Within LC-ωPBE-D3(BJ)/SMD//B3LYP-D4, the reaction of [SiH$_2$(BH$_3$)(SiH$_2$OH)]⁻ with CH$_3$C(O)OOH in water to give [SiH$_2$(BH$_3$)(OSiH$_2$OH)]⁻ and CH$_3$COOH (undissociated molecules at 1 mol/L in pure water, no explicit solvent) (remark: checked against only a few measurements) is found to have a ΔG at 25 °C of -526.9 kJ mol⁻¹.
Within ωB97M-V/SMD//B3LYP-D4, the aqueous reaction HF + Si(NH2)3(NHSiH3) → SiH3(NH2) + SiF(NH2)3 (undissociated molecules at 1 mol/L in pure water, no explicit solvent) (remark: checked against only a few measurements; the continuum hydrates HF too weakly) is found to have a ΔG at 25 °C of -86.1 kJ mol⁻¹ and an electronic energy change of the reaction of -73.3 kJ mol⁻¹.
the aqueous reaction HF + SiH(SiH3)3 → SiHF(SiH3)2 + SiH4 (undissociated molecules at 1 mol/L in pure water, no explicit solvent) was studied in r2SCAN-D4/SMD//B3LYP-D4 (remark: checked against only a few measurements; the continuum hydrates HF too weakly), where its ΔG at 25 °C equals -85.0 kJ mol⁻¹.
the aqueous reaction H2O + SiF(OH)(OSiH3)2 → SiH3(OH) + SiF(OH)2(OSiH3) (undissociated molecules at 1 mol/L in pure water, no explicit solvent) was studied in r2SCAN-D4/SMD//B3LYP-D4 (remark: checked against only a few measurements), where its ΔG at 25 °C equals 3.2 kJ mol⁻¹.
Within r2SCAN-D4/SMD//B3LYP-D4, the reaction of Si(CH$_3$)$_3$(OSi(OH)$_3$) with CH$_3$COOH in water to give Si(CH$_3$)$_3$(OC(O)(CH$_3$)) and Si(OH)$_4$ (undissociated molecules at 1 mol/L in pure water, no explicit solvent) (remark: checked against only a few measurements) is found to have a ΔG at 25 °C of 17.2 kJ mol⁻¹.
Within LC-ωPBE-D3(BJ)/SMD//B3LYP-D4, the H$_2$O + SiH(SiH$_3$)$_2$(OSiH$_3$) reaction yielding SiH(OH)(SiH$_3$)(OSiH$_3$) + SiH$_4$ in water (undissociated molecules at 1 mol/L in pure water, no explicit solvent) (remark: checked against only a few measurements) is found to have a ΔG at 25 °C of -94.9 kJ mol⁻¹.
Within DLPNO-CCSD(T)/CBS//B3LYP-D4 plus ωB97M-V/SMD solvation, the CH$_3$C(O)OOH + GeH$_2$(OH)(SiH$_3$) reaction yielding CH$_3$COOH + GeH$_2$(OH)(OSiH$_3$) in water (undissociated molecules at 1 mol/L in pure water, no explicit solvent) (remark: checked against only a few measurements) is found to have a ΔG at 25 °C of -459.7 kJ mol⁻¹.
Within PBE0-D3(BJ)/SMD//B3LYP-D4, the reaction of Ti(OH)$_2$(OOH)(NHTi(OH)$_3$) with H$_3$PO$_4$ in water to give Ti(OH)$_2$(OOH)(OP(O)(OH)$_2$) and Ti(OH)$_3$(NH$_2$) (undissociated molecules at 1 mol/L in pure water, no explicit solvent) (remark: checked against only a few measurements) is found to have a ΔG at 25 °C of -68.4 kJ mol⁻¹.
Within LC-ωPBE-D3(BJ)/SMD//B3LYP-D4, the reaction of Si(OH)$_3$(OAl(OH)$_2$(H$_2$O)) with H$_3$PO$_4$ in water to give Si(OH)$_3$(OP(O)(OH)$_2$) and Al(OH)$_3$(H$_2$O) (undissociated molecules at 1 mol/L in pure water, no explicit solvent) (remark: checked against only a few measurements) is found to have a ΔG at 25 °C of 23.5 kJ mol⁻¹.
Within ωB97M-V/SMD//B3LYP-D4, the reaction of Ta(O)(OH)$_2$(OTa(O)(OH)$_2$) with HF in water to yield Ta(O)F(OH)$_2$ and Ta(O)(OH)$_3$ (undissociated molecules at 1 mol/L in pure water, no explicit solvent) (remark: checked against only a few measurements; the continuum hydrates HF too weakly) is found to have a ΔG at 25 °C of -27.2 kJ mol⁻¹ and an electronic energy change of the reaction of -15.5 kJ mol⁻¹.
Within PBE0-D3(BJ)/SMD//B3LYP-D4, the solution-phase reaction H$_3$PO$_4$ + Ga(OH)$_2$(SbH$_2$)(H$_2$O) → P(O)(OH)$_2$(OGa(OH)$_2$(H$_2$O)) + SbH$_3$ (solvent: water) (undissociated molecules at 1 mol/L in pure water, no explicit solvent) (remark: checked against only a few measurements) is found to have a ΔG at 25 °C of -28.1 kJ mol⁻¹.
the aqueous reaction HF + H16Si10 (SMILES [SiH2]1[SiH]2[SiH2][SiH]3[SiH2][SiH]1[SiH2][SiH]([SiH2]2)[SiH2]3) → H17FSi10 (SMILES F[SiH]1[SiH2][SiH]2[SiH2][SiH]([SiH3])[SiH2][SiH]([SiH2]1)[SiH2]2) (undissociated molecules at 1 mol/L in pure water, no explicit solvent) was studied in ωB97M-V/C-PCM//B3LYP-D4 (remark: checked against only a few measurements), where its ΔG at 25 °C equals -55.8 kJ mol⁻¹.
Within PBE0-D3(BJ)/SMD//B3LYP-D4, the aqueous reaction H2O + Ga(OH)2(OGa(OH)2(H2O))(H2O) → Ga(OH)3(H2O) + Ga(OH)3(H2O) (undissociated molecules at 1 mol/L in pure water, no explicit solvent) (remark: checked against only a few measurements) is found to have a ΔG at 25 °C of 42.8 kJ mol⁻¹.
Within DLPNO-CCSD(T)/CBS//B3LYP-D4 plus ωB97M-V/SMD solvation, the reaction of Zr(OH)$_3$(OHf(OH)$_3$) with HF in water to yield HfF(OH)$_3$ and Zr(OH)$_4$ (undissociated molecules at 1 mol/L in pure water, no explicit solvent) (remark: checked against only a few measurements; the continuum hydrates HF too weakly) is found to have a ΔG at 25 °C of -41.0 kJ mol⁻¹.
the aqueous reaction H3PO4 + In(OH)2(OGa(OH)2(H2O))(H2O) → P(O)(OH)2(OGa(OH)2(H2O)) + In(OH)3(H2O) (undissociated molecules at 1 mol/L in pure water, no explicit solvent) was studied in LC-ωPBE-D3(BJ)/SMD//B3LYP-D4 (remark: checked against only a few measurements), where its ΔG at 25 °C equals -4.2 kJ mol⁻¹.
the aqueous reaction H2O + Si(OH)2(OSiH3)(CH2SiH3) → SiH3(OH) + Si(OH)3(CH2SiH3) (undissociated molecules at 1 mol/L in pure water, no explicit solvent) was studied in r2SCAN-D4/SMD//B3LYP-D4 (remark: checked against only a few measurements), where its ΔG at 25 °C equals 5.8 kJ mol⁻¹.
Within DLPNO-CCSD(T)/CBS//B3LYP-D4 plus ωB97M-V/SMD solvation, the HCl + Ge(OH)$_2$(OGeH$_3$)$_2$ reaction yielding GeH$_3$(OH) + GeCl(OH)$_2$(OGeH$_3$) in water (undissociated molecules at 1 mol/L in pure water, no explicit solvent) (remark: checked against only a few measurements) is found to have a ΔG at 25 °C of -28.2 kJ mol⁻¹.
Within PBE0-D3(BJ)/SMD//B3LYP-D4, the aqueous reaction H2O + Si(OH)3(SiH3) → Si(OH)4 + SiH4 (undissociated molecules at 1 mol/L in pure water, no explicit solvent) (remark: checked against only a few measurements) is found to have a ΔG at 25 °C of -109.9 kJ mol⁻¹.
the H$_2$O$_2$ + GeH(GeH$_3$)$_2$(SiH$_3$) reaction yielding H$_2$O + GeH(GeH$_3$)(SiH$_3$)(OGeH$_3$) in water (undissociated molecules at 1 mol/L in pure water, no explicit solvent) was studied in PBE0-D3(BJ)/SMD//B3LYP-D4 (remark: checked against only a few measurements), where its ΔG at 25 °C equals -316.5 kJ mol⁻¹.
the Si(CH$_3$)$_3$(OSiH$_3$) + NH$_3$ reaction yielding Si(CH$_3$)$_3$(NH$_2$) + SiH$_3$(OH) in water (undissociated molecules at 1 mol/L in pure water, no explicit solvent) was studied in LC-ωPBE-D3(BJ)/SMD//B3LYP-D4 (remark: checked against only a few measurements), where its ΔG at 25 °C equals 59.7 kJ mol⁻¹.
Within ωB97M-V/SMD//B3LYP-D4, the aqueous reaction H3PO4 + Si(OH)2(NHSiH3)(OP(O)(OH)2) → SiH3(NH2) + Si(OH)2(OP(O)(OH)2)2 (undissociated molecules at 1 mol/L in pure water, no explicit solvent) (remark: checked against only a few measurements) is found to have a ΔG at 25 °C of -43.0 kJ mol⁻¹ and an electronic energy change of the reaction of -47.9 kJ mol⁻¹.
the aqueous reaction NH3 + In(OH)2(OIn(OH)2(H2O))(H2O) → In(OH)2(NH2)(H2O) + In(OH)3(H2O) (undissociated molecules at 1 mol/L in pure water, no explicit solvent) was studied in DLPNO-CCSD(T)/CBS//B3LYP-D4 plus ωB97M-V/SMD solvation (remark: checked against only a few measurements), where its ΔG at 25 °C equals -5.3 kJ mol⁻¹.
the Si(CH$_3$)(NH$_2$)$_2$(NHSiH$_3$) + HF reaction yielding SiF(CH$_3$)(NH$_2$)$_2$ + SiH$_3$(NH$_2$) in water (undissociated molecules at 1 mol/L in pure water, no explicit solvent) was studied in PBE0-D3(BJ)/SMD//B3LYP-D4 (remark: checked against only a few measurements; the continuum hydrates HF too weakly), where its ΔG at 25 °C equals -81.7 kJ mol⁻¹.
Within r2SCAN-D4/SMD//B3LYP-D4, the solution-phase reaction H$_2$O + Y(OH)$_2$(OHf(OH)$_3$)(H$_2$O) → Hf(OH)$_4$ + Y(OH)$_3$(H$_2$O) (H2O solvent) (undissociated molecules at 1 mol/L in pure water, no explicit solvent) (remark: checked against only a few measurements) is found to have a ΔG at 25 °C of 15.1 kJ mol⁻¹.
the HOCl + SiH$_2$(GeH$_3$)$_2$ reaction yielding HCl + SiH$_2$(GeH$_3$)(OGeH$_3$) in water (undissociated molecules at 1 mol/L in pure water, no explicit solvent) was studied in PBE0-D3(BJ)/SMD//B3LYP-D4 (remark: checked against only a few measurements), where its ΔG at 25 °C equals -313.2 kJ mol⁻¹.
Within DLPNO-CCSD(T)/CBS//B3LYP-D4 plus ωB97M-V/SMD solvation, the H$_2$O + Si(OH)$_3$(NHSiF$_3$) reaction yielding Si(OH)$_3$(NH$_2$) + SiF$_3$(OH) in water (undissociated molecules at 1 mol/L in pure water, no explicit solvent) (remark: checked against only a few measurements) is found to have a ΔG at 25 °C of -32.3 kJ mol⁻¹.
Within PBE0-D3(BJ)/SMD//B3LYP-D4, the Hf(OH)$_3$(OHf(OH)$_3$) → S(O)$_2$(OH)(OHf(OH)$_3$) step in water (consuming H$_2$SO$_4$ and releasing Hf(OH)$_4$) (undissociated molecules at 1 mol/L in pure water, no explicit solvent) (remark: checked against only a few measurements) is found to have a ΔG at 25 °C of -30.5 kJ mol⁻¹.
the aqueous reaction HF + SiCl(OSiH3)3 → HCl + SiF(OSiH3)3 (undissociated molecules at 1 mol/L in pure water, no explicit solvent) was studied in ωB97M-V/C-PCM//B3LYP-D4 (remark: checked against only a few measurements), where its ΔG at 25 °C equals -45.1 kJ mol⁻¹.
the aqueous reaction H2O2 + Hf(OH)3(OHfF(OH)2) → HfF(OH)2(OOH) + Hf(OH)4 (undissociated molecules at 1 mol/L in pure water, no explicit solvent) was studied in PBE0-D3(BJ)/SMD//B3LYP-D4 (remark: checked against only a few measurements), where its ΔG at 25 °C equals 7.7 kJ mol⁻¹.
the aqueous reaction H3PO4 + H6N2O2Si2 (SMILES O[Si]1(O)N[SiH2]N1) → Si(OH)2(NHSiH2NH2)(OP(O)(OH)2) (undissociated molecules at 1 mol/L in pure water, no explicit solvent) was studied in LC-ωPBE-D3(BJ)/SMD//B3LYP-D4 (remark: checked against only a few measurements), where its ΔG at 25 °C equals -126.0 kJ mol⁻¹.
the H$_2$O$_2$ + SiHF(OH)$_2$ reaction yielding H$_2$O + SiF(OH)$_3$ in water (undissociated molecules at 1 mol/L in pure water, no explicit solvent) was studied in LC-ωPBE-D3(BJ)/SMD//B3LYP-D4 (remark: checked against only a few measurements), where its ΔG at 25 °C equals -444.8 kJ mol⁻¹.
the HF + Si(OH)$_2$(NH$_2$)(OSiH$_3$) reaction yielding SiF(OH)$_2$(NH$_2$) + SiH$_3$(OH) in water (undissociated molecules at 1 mol/L in pure water, no explicit solvent) was studied in ωB97M-V/C-PCM//B3LYP-D4 (remark: checked against only a few measurements), where its ΔG at 25 °C equals -29.8 kJ mol⁻¹.